{"formula": "Cs2TcBr6", "sg": "Fm-3m", "case": "(110) surface, 11.1 Å film", "xc": "DFT-PBEsol", "work function Φ [eV]": 5.33}
{"formula": "InGa4N4Sb", "sg": "#44", "xc": "PET-OMat-S (machine-learned potential)", "formation energy from the elements [eV/atom]": -0.18}